| crystal | symmetry | functional | E above hull [meV atom⁻¹] | cohesive energy [eV per atom] | ρ [g cm⁻³] | formation enthalpy with spin-orbit coupling [eV per atom] |
|---|---|---|---|---|---|---|
| barium hafnium sulfide (BaHfS$_3$) | C2/m, monoclinic | r2SCAN+rVV10 | 51 | 5.74 | 5.43 | -2.112 |
| Ce2PuN4 | Pbam | DFT (r2SCAN) | 0.0 | 5.87 | 9.08 | -1.570 |